At the HSE06 level, a Ga dangling bond (backed by three N) with added O near the interface of SiO2 on the polar faces of GaN (0.7 Å into the GaN from interface 1, the Ga face, (0001), of GaN against SiO2) (remark: one site in one model; a lower structure may be missing; the passivant also bonds to other atoms; this method missed its lab check) shows a +1/0 CTL relative to the GaN VBM of 0.95 eV and a 0/-1 CTL relative to the GaN VBM of 1.04 eV.